Calculated properties

ordered Nb2Te0.5S2.5 in Cm by r²SCAN (remark: doubtful: it includes the strain energy of another functional's geometry) -> excess enthalpy over a mechanical mixture of C2/m Nb2Te3 and C2/m Nb2S3 73.36 meV per atom
Ti2PtPdGe2 in Pm, neutral Ge vacancy (site 7 of 8), 48-atom cell by HSE06 (remark: doubtful) -> total magnetic moment per cell 0.500 μ_B, maximum local spin moment 0.289 μ_B